Simulation summary

Crystal; Symmetry; Functional; Remark; Formation energy [eV per atom]
orthorhombic La2Lu2SiGeO; #63; HSE06 hybrid DFT; doubtful: it includes the strain energy of another functional's geometry; -1.48